Calculated properties

r2SCAN predicts that RhSrAs2 in Imm2 has a states at the Fermi level of 0.52 per eV per atom.